| crystal | space group | system | method | result |
|---|---|---|---|---|
| YTiBr6 | Fm-3m | - | PBEsol+SOC | density of states within about 0.2 eV of the Fermi level 0.697 states/eV per atom; largest spin moment on one atom 0.858 μB; largest orbital moment on one atom, in size 0.066 μB |
| RuPt | P4/mmm | +3.38% shear strain between [001] and [100] | HSE06 | density of states within about 0.2 eV of the Fermi level 0.908 states/eV per atom; mean Fermi velocity 7.117 10⁵ m/s; energy relative to the unstrained cell 11.51 meV/atom; shear stress 7.481 GPa |